## a-In-Ga-O (cation ratio In:Ga = 1:5), O atom (bonded to 1 In and 2 Ga; 3.91 Å from the defect) at interstitial H (charge -1; as a hydroxyl; nearest metals Ga at 2.2 Å, Ga at 2.3 Å, In at 2.7 Å, Ga at 3.3 Å and Ga at 3.6 Å)
r²SCAN results
remark: not checked against measurements; a learned potential made the glass; the structure isn't a minimum in HSE06; it may ionize in a larger cell; metals trap two of the electrons, and in HSE06 such forms are almost never as stable as charge +1; without the cell's charged background, about 0.2 eV higher per unit of positive charge; with the core hole its sign may differ
initial-state O 1s binding-energy shift (relative to its element's mean in the defect-free film): 0.07 eV
initial-state O 1s binding-energy shift (relative to the same atom without the defect): -0.12 eV

## amorphous In-Zn oxide (In:Zn = 2:1), O atom (bonded to 3 In and 1 Zn; 2.97 Å from the defect) at interstitial H (charge -1; as a hydroxyl; nearest metals In at 2.4 Å, In at 2.7 Å, In at 2.7 Å, In at 2.8 Å and Zn at 2.8 Å)
r²SCAN results
remark: not checked against measurements; a learned potential made the glass; the structure isn't a minimum in HSE06; it may ionize in a larger cell; metals trap two of the electrons, and in HSE06 such forms are almost never as stable as charge +1; without the cell's charged background, about 0.2 eV higher per unit of positive charge; with the core hole its sign may differ
initial-state O 1s binding-energy shift (relative to its element's mean in the defect-free film): 0.29 eV
initial-state O 1s binding-energy shift (relative to the same atom without the defect): -0.08 eV

## amorphous Ga-Zn oxide (Ga:Zn = 1:2), O atom (bonded to 1 Ga and 3 Zn; 3.56 Å from the defect) at an O vacancy with one H 4.0 Å away (charge -1; as H on metal; the missing O was bonded to 1 Ga and 2 Zn; the metals nearest to the vacant site are Zn at 1.4 Å, Zn at 1.7 Å, Ga at 2.1 Å, Ga at 3.1 Å and Zn at 3.2 Å)
r²SCAN results
remark: not checked against measurements; a learned potential made the glass; metals trap two of the electrons, and in HSE06 such forms are almost never as stable as charge +1; without the cell's charged background, about 0.2 eV higher per unit of positive charge; with the core hole its sign may differ
initial-state O 1s binding-energy shift (relative to its element's mean in the defect-free film): 0.33 eV
initial-state O 1s binding-energy shift (relative to the same atom without the defect): 0.08 eV

## a-Ga-Zn-O (cation ratio Ga:Zn = 5:1), O atom (bonded to 3 Ga; 3.49 Å from the defect) at interstitial H (charge -1; as a hydroxyl; nearest metals Ga at 2.3 Å, Ga at 2.4 Å, Ga at 2.6 Å, Zn at 2.7 Å and Ga at 3.1 Å)
r²SCAN results
remark: not checked against measurements; a learned potential made the glass; metals trap two of the electrons; without the cell's charged background, about 0.2 eV higher per unit of positive charge; with the core hole its sign may differ
initial-state O 1s binding-energy shift (relative to its element's mean in the defect-free film): -0.21 eV
initial-state O 1s binding-energy shift (relative to the same atom without the defect): -0.24 eV

## amorphous InGaZnO4 (cooled at 3 K/ps), O atom (bonded to 1 In and 2 Ga; 3.50 Å from the defect) at an O vacancy holding one H (charge -1; as H on metal; the missing O was bonded to 1 In, 1 Ga and 1 Zn; nearest metals Ga at 1.6 Å, In at 1.9 Å, Zn at 1.9 Å, Ga at 3.2 Å and In at 3.5 Å)
r²SCAN results
remark: not checked against measurements; a learned potential made the glass; metals trap two of the electrons, and in HSE06 such forms are almost never as stable as charge +1; includes a lasting rearrangement of the glass; without the cell's charged background, about 0.2 eV higher per unit of positive charge; with the core hole its sign may differ
initial-state O 1s binding-energy shift (relative to its element's mean in the defect-free film): 0.57 eV
initial-state O 1s binding-energy shift (relative to the same atom without the defect): -0.04 eV

## a-Ga-Zn-O (cation ratio Ga:Zn = 1:1), O atom (bonded to 1 Ga and 2 Zn; 3.07 Å from the defect) at an O vacancy holding one H (charge -1; as H on metal; the missing O was bonded to 1 Ga and 2 Zn; nearest metals Ga at 1.7 Å, Zn at 2.0 Å, Zn at 2.3 Å, Zn at 2.8 Å and Ga at 3.6 Å)
r²SCAN results
remark: not checked against measurements; a learned potential made the glass; it may ionize in a larger cell; metals trap two of the electrons; without the cell's charged background, about 0.2 eV higher per unit of positive charge; with the core hole its sign may differ
initial-state O 1s binding-energy shift (relative to its element's mean in the defect-free film): -0.63 eV
initial-state O 1s binding-energy shift (relative to the same atom without the defect): 0.12 eV

## amorphous In-Ga-Zn-O (In:Ga:Zn = 1:2:1), O atom (bonded to 3 In and 1 Ga; 3.44 Å from the defect) at an O vacancy (charge 0; the missing O was bonded to 1 In and 2 Zn; nearest metals Zn at 1.6 Å, In at 1.6 Å, Zn at 1.9 Å, Ga at 3.4 Å and Ga at 3.6 Å)
r²SCAN results
remark: not checked against measurements; a learned potential made the glass; with the core hole its sign may differ
initial-state O 1s binding-energy shift (relative to its element's mean in the defect-free film): 0.40 eV
initial-state O 1s binding-energy shift (relative to the same atom without the defect): 0.20 eV

## a-Ga-Zn-O (cation ratio Ga:Zn = 2:1), O atom (bonded to 2 Ga and 1 Zn; 2.70 Å from the defect) at interstitial H (charge -1; as H on metal; nearest metals Zn at 1.7 Å, Ga at 1.7 Å, Ga at 2.8 Å, Ga at 3.0 Å and Ga at 3.4 Å)
r²SCAN results
remark: not checked against measurements; a learned potential made the glass; usually not the lowest form at this charge; without the cell's charged background, about 0.2 eV higher per unit of positive charge; with the core hole its sign may differ
initial-state O 1s binding-energy shift (relative to its element's mean in the defect-free film): 0.18 eV
initial-state O 1s binding-energy shift (relative to the same atom without the defect): -0.11 eV

## amorphous In-Ga-Zn-O (In:Ga:Zn = 5:1:6), O atom (bonded to 1 In and 3 Zn; 3.08 Å from the defect) at an O vacancy (charge 0; the missing O was bonded to 3 In and 1 Zn; nearest metals Zn at 1.6 Å, In at 2.1 Å, In at 2.3 Å, In at 2.8 Å and In at 2.9 Å)
r²SCAN results
remark: not checked against measurements; a learned potential made the glass; with the core hole its sign may differ
initial-state O 1s binding-energy shift (relative to its element's mean in the defect-free film): 0.59 eV
initial-state O 1s binding-energy shift (relative to the same atom without the defect): 0.38 eV

## a-Ga-Zn-O (cation ratio Ga:Zn = 1:5), O atom (bonded to 4 Zn; to 5 Zn without the defect; 3.94 Å from the defect) at interstitial H (charge -1; as a hydroxyl; nearest metals Zn at 2.4 Å, Zn at 2.5 Å, Zn at 2.5 Å, Zn at 2.8 Å and Zn at 3.1 Å)
r²SCAN results
remark: not checked against measurements; a learned potential made the glass; it may ionize in a larger cell; metals trap two of the electrons, and in HSE06 such forms are almost never as stable as charge +1; without the cell's charged background, about 0.2 eV higher per unit of positive charge; with the core hole its sign may differ
initial-state O 1s binding-energy shift (relative to its element's mean in the defect-free film): -0.10 eV
initial-state O 1s binding-energy shift (relative to the same atom without the defect): -0.12 eV

## a-In-Zn-O (cation ratio In:Zn = 1:2), O atom (bonded to 2 In and 2 Zn; 3.89 Å from the defect) at interstitial H (charge -1; as a hydroxyl; nearest metals Zn at 2.4 Å, Zn at 2.5 Å, Zn at 2.5 Å, Zn at 2.5 Å and In at 3.1 Å)
r²SCAN results
remark: not checked against measurements; a learned potential made the glass; it may ionize in a larger cell; metals trap two of the electrons, and in HSE06 such forms are almost never as stable as charge +1; includes a lasting rearrangement of the glass; without the cell's charged background, about 0.2 eV higher per unit of positive charge; with the core hole its sign may differ
initial-state O 1s binding-energy shift (relative to its element's mean in the defect-free film): 0.06 eV
initial-state O 1s binding-energy shift (relative to the same atom without the defect): 0.08 eV

## amorphous In-Ga-Zn-O (In:Ga:Zn = 2:3:1), O atom (bonded to 1 In and 2 Ga; 3.65 Å from the defect) at an O vacancy holding two H (charge +2; as one H on metal and a hydroxyl; the missing O was bonded to 1 In and 2 Ga; nearest metals Ga at 1.8 Å, In at 2.2 Å, Ga at 2.5 Å, Ga at 3.4 Å and Ga at 3.8 Å)
r²SCAN results
remark: not checked against measurements; a learned potential made the glass; without the cell's charged background, about 0.2 eV higher per unit of positive charge; with the core hole its sign may differ
initial-state O 1s binding-energy shift (relative to its element's mean in the defect-free film): -0.34 eV
initial-state O 1s binding-energy shift (relative to the same atom without the defect): -0.11 eV

## amorphous In-Ga-Zn-O (In:Ga:Zn = 1:3:2), O atom (bonded to 2 Ga and 1 Zn; 3.95 Å from the defect) at interstitial H (charge +1; as a hydroxyl; nearest metals Zn at 2.3 Å, Ga at 2.3 Å, Zn at 2.8 Å, Ga at 2.9 Å and Ga at 3.0 Å)
r²SCAN results
remark: not checked against measurements; a learned potential made the glass; includes a lasting rearrangement of the glass; without the cell's charged background, about 0.2 eV higher per unit of positive charge; with the core hole its sign may differ
initial-state O 1s binding-energy shift (relative to its element's mean in the defect-free film): 0.05 eV
initial-state O 1s binding-energy shift (relative to the same atom without the defect): 0.03 eV

## amorphous In-Ga-Zn-O (In:Ga:Zn = 3:2:1), O atom (bonded to 2 In and 1 Ga; 3.47 Å from the defect) at interstitial H (charge -1; as a hydroxyl; nearest metals In at 2.5 Å, In at 2.6 Å, Ga at 2.6 Å, In at 2.6 Å and In at 2.8 Å)
r²SCAN results
remark: not checked against measurements; a learned potential made the glass; it may ionize in a larger cell; metals trap two of the electrons, and in HSE06 such forms are almost never as stable as charge +1; without the cell's charged background, about 0.2 eV higher per unit of positive charge; with the core hole its sign may differ
initial-state O 1s binding-energy shift (relative to its element's mean in the defect-free film): 0.10 eV
initial-state O 1s binding-energy shift (relative to the same atom without the defect): 0.02 eV

## a-In-Ga-O (cation ratio In:Ga = 1:2), O atom (bonded to 2 In and 2 Ga; 2.76 Å from the defect) at an O vacancy (charge 0; the missing O was bonded to 3 Ga; nearest metals Ga at 1.6 Å, Ga at 2.0 Å, Ga at 2.1 Å, In at 3.3 Å and Ga at 3.4 Å)
r²SCAN results
remark: not checked against measurements; a learned potential made the glass; includes a lasting rearrangement of the glass; with the core hole its sign may differ
initial-state O 1s binding-energy shift (relative to its element's mean in the defect-free film): -0.01 eV
initial-state O 1s binding-energy shift (relative to the same atom without the defect): 0.28 eV

## amorphous In-Ga-Zn-O (In:Ga:Zn = 10:1:1), O atom (bonded to 4 In; 3.11 Å from the defect) at interstitial H (charge -1; as H on metal; nearest metals In at 1.8 Å, Zn at 2.2 Å, In at 2.8 Å, In at 3.2 Å and In at 3.2 Å)
r²SCAN results
remark: not checked against measurements; a learned potential made the glass; usually not the lowest form at this charge; includes a lasting rearrangement of the glass; without the cell's charged background, about 0.2 eV higher per unit of positive charge; with the core hole its sign may differ
initial-state O 1s binding-energy shift (relative to its element's mean in the defect-free film): 0.55 eV
initial-state O 1s binding-energy shift (relative to the same atom without the defect): 0.01 eV

## amorphous In-Ga-Zn oxide (In:Ga:Zn = 4:1:1), O atom (bonded to 2 In, 1 Ga and 1 Zn; 2.52 Å from the defect) at an O vacancy with one H 3.6 Å away (charge -1; as H on metal; the missing O was bonded to 2 In, 1 Ga and 1 Zn; the metals nearest to the vacant site are Zn at 1.8 Å, In at 1.8 Å, Zn at 2.5 Å, In at 2.7 Å and In at 3.5 Å)
r²SCAN results
remark: not checked against measurements; a learned potential made the glass; it may ionize in a larger cell; metals trap two of the electrons, and in HSE06 such forms are almost never as stable as charge +1; without the cell's charged background, about 0.2 eV higher per unit of positive charge; with the core hole its sign may differ
initial-state O 1s binding-energy shift (relative to its element's mean in the defect-free film): 0.62 eV
initial-state O 1s binding-energy shift (relative to the same atom without the defect): 0.10 eV

## amorphous In-Ga-Zn-O (In:Ga:Zn = 2:1:1), O atom (bonded to 1 In and 2 Ga; 3.15 Å from the defect) at an O vacancy with one H 3.4 Å away (charge -1; as H on metal; the missing O was bonded to 3 In and 1 Zn; the metals nearest to the vacant site are Ga at 1.6 Å, In at 1.7 Å, In at 2.4 Å, Zn at 3.0 Å and In at 3.6 Å)
r²SCAN results
remark: not checked against measurements; a learned potential made the glass; metals trap two of the electrons, and in HSE06 such forms are almost never as stable as charge +1; without the cell's charged background, about 0.2 eV higher per unit of positive charge; with the core hole its sign may differ
initial-state O 1s binding-energy shift (relative to its element's mean in the defect-free film): -0.19 eV
initial-state O 1s binding-energy shift (relative to the same atom without the defect): -0.09 eV

## amorphous In-Ga-Zn oxide (In:Ga:Zn = 1:3:6), O atom (bonded to 1 In, 1 Ga and 2 Zn; 3.19 Å from the defect) at interstitial H (charge -1; as H on metal; nearest metals Zn at 1.7 Å, Zn at 1.8 Å, Zn at 1.9 Å, Zn at 2.4 Å and Ga at 3.1 Å)
r²SCAN results
remark: not checked against measurements; a learned potential made the glass; usually not the lowest form at this charge; includes a lasting rearrangement of the glass; without the cell's charged background, about 0.2 eV higher per unit of positive charge; with the core hole its sign may differ
initial-state O 1s binding-energy shift (relative to its element's mean in the defect-free film): 0.49 eV
initial-state O 1s binding-energy shift (relative to the same atom without the defect): -0.08 eV

## amorphous In-Ga-Zn-O (In:Ga:Zn = 1:4:1), O atom (bonded to 3 Ga; 2.72 Å from the defect) at interstitial H (charge -1; as H on metal; nearest metals Zn at 1.6 Å, Ga at 1.8 Å, Ga at 2.4 Å, Ga at 2.8 Å and Ga at 2.9 Å)
r²SCAN results
remark: not checked against measurements; a learned potential made the glass; usually not the lowest form at this charge; includes a lasting rearrangement of the glass; without the cell's charged background, about 0.2 eV higher per unit of positive charge; with the core hole its sign may differ
initial-state O 1s binding-energy shift (relative to its element's mean in the defect-free film): -0.03 eV
initial-state O 1s binding-energy shift (relative to the same atom without the defect): -0.32 eV

## a-In-Zn-O (cation ratio In:Zn = 5:1), O atom (neighbours In at 2.05 Å (which has 5 O), In at 2.06 Å (5 O), In at 2.13 Å (6 O)), defect-free, quenched sample 3
r²SCAN results
remark: not checked against measurements; a learned potential made the glass
initial-state O 1s binding-energy shift (relative to its element's mean in the defect-free film): -0.37 eV

## amorphous In-Ga oxide (In:Ga = 3:1), O atom (bonded to 2 In and 1 Ga; 4.00 Å from the defect) at interstitial H (charge +1; as a hydroxyl; nearest metals Ga at 2.2 Å, In at 2.6 Å, In at 2.6 Å, In at 2.7 Å and In at 2.7 Å)
r²SCAN results
remark: not checked against measurements; a learned potential made the glass; without the cell's charged background, about 0.2 eV higher per unit of positive charge; with the core hole its sign may differ
initial-state O 1s binding-energy shift (relative to its element's mean in the defect-free film): -0.36 eV
initial-state O 1s binding-energy shift (relative to the same atom without the defect): 0.09 eV

## a-In-Ga-O (cation ratio In:Ga = 2:1), O atom (bonded to 2 In and 2 Ga; 3.65 Å from the defect) at an O vacancy (charge 0; the missing O was bonded to 2 In and 1 Ga; nearest metals Ga at 1.6 Å, In at 2.0 Å, In at 2.6 Å, In at 3.1 Å and In at 3.4 Å)
r²SCAN results
remark: not checked against measurements; a learned potential made the glass; with the core hole its sign may differ
initial-state O 1s binding-energy shift (relative to its element's mean in the defect-free film): 0.25 eV
initial-state O 1s binding-energy shift (relative to the same atom without the defect): -0.14 eV

## amorphous In-Ga-Zn-O (In:Ga:Zn = 3:1:1), O atom (bonded to 2 In and 1 Zn; to 2 In and 2 Zn without the defect; 3.00 Å from the defect) at an O vacancy holding one H (charge -1; as H on metal; the missing O was bonded to 2 In and 2 Zn; nearest metals Zn at 1.7 Å, In at 2.2 Å, Zn at 2.3 Å, In at 2.6 Å and Zn at 3.7 Å)
r²SCAN results
remark: not checked against measurements; a learned potential made the glass; it may ionize in a larger cell; metals trap two of the electrons, and in HSE06 such forms are almost never as stable as charge +1; without the cell's charged background, about 0.2 eV higher per unit of positive charge; with the core hole its sign may differ
initial-state O 1s binding-energy shift (relative to its element's mean in the defect-free film): -0.55 eV
initial-state O 1s binding-energy shift (relative to the same atom without the defect): -0.79 eV

## a-Ga2O3, O atom (bonded to 3 Ga; 2.92 Å from the defect) at an O vacancy (charge 0; the missing O was bonded to 3 Ga; nearest metals Ga at 1.7 Å, Ga at 1.7 Å, Ga at 2.1 Å, Ga at 3.1 Å and Ga at 3.2 Å)
r²SCAN results
remark: not checked against measurements; a learned potential made the glass; with the core hole its sign may differ
initial-state O 1s binding-energy shift (relative to its element's mean in the defect-free film): -0.38 eV
initial-state O 1s binding-energy shift (relative to the same atom without the defect): -0.07 eV

## amorphous In-Ga-Zn-O (In:Ga:Zn = 1:1:4), O atom (bonded to 2 In, 1 Ga and 1 Zn; 3.10 Å from the defect) at an O vacancy (charge +2; the missing O was bonded to 2 In and 2 Zn; nearest metals Zn at 2.2 Å, Zn at 2.2 Å, Ga at 2.7 Å, In at 2.8 Å and In at 2.9 Å)
r²SCAN results
remark: not checked against measurements; a learned potential made the glass; without the cell's charged background, about 0.2 eV higher per unit of positive charge; with the core hole its sign may differ
initial-state O 1s binding-energy shift (relative to its element's mean in the defect-free film): 0.24 eV
initial-state O 1s binding-energy shift (relative to the same atom without the defect): 0.23 eV

## amorphous In-Ga-Zn-O (In:Ga:Zn = 2:1:3), O atom (bonded to 1 In and 2 Zn; 2.97 Å from the defect) at interstitial H (charge +1; as a hydroxyl; nearest metals Zn at 2.4 Å, In at 2.7 Å, In at 2.7 Å, Zn at 2.9 Å and Zn at 3.0 Å)
r²SCAN results
remark: not checked against measurements; a learned potential made the glass; without the cell's charged background, about 0.2 eV higher per unit of positive charge; with the core hole its sign may differ
initial-state O 1s binding-energy shift (relative to its element's mean in the defect-free film): -0.19 eV
initial-state O 1s binding-energy shift (relative to the same atom without the defect): 0.09 eV

## amorphous In-Zn oxide (In:Zn = 1:5), O atom (bonded to 4 Zn; 3.90 Å from the defect) at interstitial H (charge -1; as H on metal; nearest metals Zn at 1.6 Å, Zn at 1.9 Å, Zn at 2.1 Å, Zn at 3.0 Å and Zn at 3.1 Å)
r²SCAN results
remark: not checked against measurements; a learned potential made the glass; usually not the lowest form at this charge; without the cell's charged background, about 0.2 eV higher per unit of positive charge; with the core hole its sign may differ
initial-state O 1s binding-energy shift (relative to its element's mean in the defect-free film): -0.41 eV
initial-state O 1s binding-energy shift (relative to the same atom without the defect): -0.23 eV

## a-In-Zn-O (cation ratio In:Zn = 1:1), O atom (bonded to 2 In and 2 Zn; 3.13 Å from the defect) at interstitial H (charge -1; as a hydroxyl; nearest metals In at 2.5 Å, In at 2.7 Å, In at 2.8 Å, In at 2.8 Å and In at 3.1 Å)
r²SCAN results
remark: not checked against measurements; a learned potential made the glass; it may ionize in a larger cell; metals trap two of the electrons, and in HSE06 such forms are almost never as stable as charge +1; without the cell's charged background, about 0.2 eV higher per unit of positive charge; with the core hole its sign may differ
initial-state O 1s binding-energy shift (relative to its element's mean in the defect-free film): 0.15 eV
initial-state O 1s binding-energy shift (relative to the same atom without the defect): -0.04 eV

## amorphous In-Ga-Zn-O (In:Ga:Zn = 5:1:3), O atom (bonded to 2 In and 2 Zn; 3.18 Å from the defect) at an O vacancy (charge 0; the missing O was bonded to 1 In, 1 Ga and 1 Zn; nearest metals Ga at 1.4 Å, Zn at 1.6 Å, In at 2.1 Å, Zn at 3.3 Å and Zn at 3.4 Å)
r²SCAN results
remark: not checked against measurements; a learned potential made the glass; with the core hole its sign may differ
initial-state O 1s binding-energy shift (relative to its element's mean in the defect-free film): -0.16 eV
initial-state O 1s binding-energy shift (relative to the same atom without the defect): 0.10 eV

## amorphous In-Ga-Zn-O (In:Ga:Zn = 1:1:2), O atom (bonded to 1 Ga and 3 Zn; 3.00 Å from the defect) at an O vacancy holding one H (charge -1; as H on metal; the missing O was bonded to 1 In, 1 Ga and 2 Zn; nearest metals In at 2.0 Å, Zn at 2.0 Å, Zn at 2.1 Å, Ga at 2.2 Å and Zn at 3.4 Å)
r²SCAN results
remark: not checked against measurements; a learned potential made the glass; metals trap two of the electrons, and in HSE06 such forms are almost never as stable as charge +1; without the cell's charged background, about 0.2 eV higher per unit of positive charge; with the core hole its sign may differ
initial-state O 1s binding-energy shift (relative to its element's mean in the defect-free film): 0.50 eV
initial-state O 1s binding-energy shift (relative to the same atom without the defect): 0.11 eV